Within DFT-PBE, MgHgS2 (P4/mmm) (remark: doubtful: it includes the strain energy of another functional's geometry) is found to have an E_form of -0.67 eV atom⁻¹.
Within PET-OMAD-S (machine-learned potential), Ag6ZnIn (P4/mmm) is found to have an E_form of -0.04 eV atom⁻¹.
Co4GeSi (P-6m2) was studied in r2SCAN+rVV10 (remark: doubtful: it includes the strain energy of another functional's geometry), where its E_form equals -0.05 eV atom⁻¹.
ErNi9In2 (P4/mbm) was studied in DFT-PBE, where its E_form equals -0.22 eV atom⁻¹.
Within SevenNet-0 (machine-learned potential), AgBaF3 (Pm-3m) is found to have an E_form of -2.41 eV atom⁻¹.
CaAl2Si2 (P-3m1) was studied in PET-OMat-S (machine-learned potential), where its E_form equals -0.29 eV atom⁻¹.
Within DFT-PBE, bazirite (BaZrSi3O9) is found to have an E_form of -3.05 eV atom⁻¹.
Within DFT (LDA), CaAl2HfO6 (P4/mmm) is found to have an E_form of -3.46 eV atom⁻¹.